vdW-DF predicts that monoclinic Ta2Pd4AgHg2 (space group C2/m, #12) (remark: doubtful: it includes the strain energy of another functional's geometry) has an E_mix (ref. Ta2Pd4Hg3 and Ta2Pd4Ag3, both C2/m) of 1.356 meV atom⁻¹.